First-principles data

reaction Ir(MeCp)(cod)* → Ir(cyclo[CCH2CH2CHCHCH2CH2CH])(MeCp)* + H* on Ir(100), cod: 1,5-cyclooctadiene by harmonic transition-state theory on rev-vdW-DF2 (remark: this method missed its lab check on barriers; an adsorbate's ring lies on the surface, and has nearly left its metal) => log10(k_rev/s⁻¹) at 300 °C, per site at unit coverages -20.7
decomposition of adsorbed SiH3N(C(CH3)(NCH(CH3)2))(CH(CH3)2) to adsorbed SiH2N(C(CH3)(NCH(CH3)2))(CH(CH3)2) and adsorbed H on Co(0001) by harmonic transition-state theory on RPBE//rev-vdW-DF2 (remark: the path may rise further; it probably has a faster way to split; only an estimate, as no saddle converged; further bonds break past the saddle) => log10(k_rev/s⁻¹) at 300 °C, per site at unit coverages -0.9, log10 of the reaction probability per incident gas molecule at 300 °C -17.4
the reaction CH3* → CH2* + H* on Rh(211) precovered with 7.5 CH3 per nm², 1.07 nm² cell by harmonic transition-state theory on r²SCAN+rVV10//rev-vdW-DF2 (remark: the same calculation in rev-vdW-DF2 missed its lab check on clean surfaces' barriers; an adsorbed state may be short-lived; the layer rearranges into a higher form than its reference, and a lower one may exist; the slab's lower magnetic state isn't used) => log10(k_rev/s⁻¹) at 300 °C, per site at unit coverages 8.6
reaction H2* → 2 H* on Al-terminated θ-CuAl2(001) precovered with 21.9 H per nm², 1.46 nm² cell by harmonic transition-state theory on r²SCAN+rVV10//rev-vdW-DF2 (remark: the same calculation in rev-vdW-DF2 missed its lab check on clean surfaces' barriers; the surface itself rearranges; the layer rearranges into a higher form than its reference, and a lower one may exist) => log10(k_rev/s⁻¹) at 300 °C, per site at unit coverages 5.8, log10 of the reactive sticking coefficient at 300 °C, neglecting site blocking by the layer -11.4
surface reaction H2O* + Cl* → HCl* + OH* on an Al/Cu-terminated η2-CuAl(001) slab in the b < c < a axis setting by harmonic transition-state theory on RPBE//rev-vdW-DF2 => log10(k_rev/s⁻¹) at 300 °C, per site at unit coverages 13.1
reaction ScBr3* + Si* → ScBr2* + SiBr* on Sc/Si-terminated ScSi(010) (axes c < a < b) by harmonic transition-state theory on optB88-vdW//rev-vdW-DF2 (remark: the same calculation in rev-vdW-DF2 missed its lab check on barriers; an adsorbate has partly split) => log10(k_rev/s⁻¹) at 300 °C, per site at unit coverages 11.4
dissociation of Ni(cyclo[CCHCHCHCH])(CH2CHCH2)* into Ni(CH2CHCH2)* and cyclo[CCHCHCHCH]* on the Al-terminated NiAl(100) surface by harmonic transition-state theory on rev-vdW-DF2 (remark: this method missed its lab check on barriers; the saddle has no imaginary mode on a rigid slab; close to its periodic image, so may depend on the cell's size) => log10(k_rev/s⁻¹) at 300 °C, per site at unit coverages 3.8
the reaction Hf(CH3)2Cp2* → Hf(cyclo[CCHCHCHCH])(CH3)2(Cp)* + H* on Si-terminated HfSi(210) (axes b < c < a) by harmonic transition-state theory on optB88-vdW//rev-vdW-DF2 (remark: the same calculation in rev-vdW-DF2 missed its lab check on barriers; an adsorbate's ring lies on the surface, and has nearly left its metal) => log10(k_rev/s⁻¹) at 300 °C, per site at unit coverages 3.1
HCOOH* dissociating to HCO* + OH* on Ru(10-15) carrying 1.8 preadsorbed (EtCp) per square nanometre, 1.69 nm² cell by harmonic transition-state theory on r²SCAN+rVV10//rev-vdW-DF2 (remark: the same calculation in rev-vdW-DF2 missed its lab check on clean surfaces' barriers) => log10(k_rev/s⁻¹) at 300 °C, per site at unit coverages 0.0
reaction WOCl4* + Si* → WOCl3* + SiCl* on Si-terminated tetragonal WSi2(112) precovered with 12.1 O per nm², 1.24 nm² cell by harmonic transition-state theory on rev-vdW-DF2 (remark: this method missed its lab check on clean surfaces' barriers; the surface itself rearranges; the layer rearranges into a higher form than its reference, and a lower one may exist; an adsorbed state may be short-lived; the barrier may be far too high, as the path may not begin at the reactant's lowest pose; may include a further rebuilding of the surface; a lower path may have been missed) => log10(k_rev/s⁻¹) at 300 °C, per site at unit coverages -21.8
the reaction SiH2Cl2* → SiH2Cl* + Cl* on Si-terminated Mo3Si(110) precovered with 8.9 Cl per nm², 1.35 nm² cell by harmonic transition-state theory on r²SCAN+rVV10//rev-vdW-DF2 (remark: the same calculation in rev-vdW-DF2 missed its lab check on clean surfaces' barriers; the layer rearranges into a higher form than its reference, and a lower one may exist; DFT didn't follow the whole path) => log10(k_rev/s⁻¹) at 300 °C, per site at unit coverages 3.2, log10 of the reactive sticking coefficient at 300 °C, neglecting site blocking by the layer -29.7
Si2H6* → 2 SiH3* step on MoSi2(112) (tetragonal, Si-terminated) at an F precoverage of 16.9 atoms per nm², 1.24 nm² cell by harmonic transition-state theory on rev-vdW-DF2 (remark: this method missed its lab check on clean surfaces' barriers; the surface itself rearranges; the layer rearranges into a higher form than its reference, and a lower one may exist; the layer has a lower arrangement that the search missed; may include a further rebuilding of the surface; only an estimate, as no saddle converged) => log10(k_rev/s⁻¹) at 300 °C, per site at unit coverages -9.7